compound  space group  case  method  remark  result
YIr₂P₂  P4/nmm  -  DFT (PBEsol)  -  theoretical VBM–CBM gap 0.00 eV
(112̄0) W₂RuIr₄Cu surface  P3m1  4.1-Å-thick slab  r²SCAN+SOC  doubtful: it includes the strain energy of another functional's geometry  surface energy σ 3.03 J m⁻²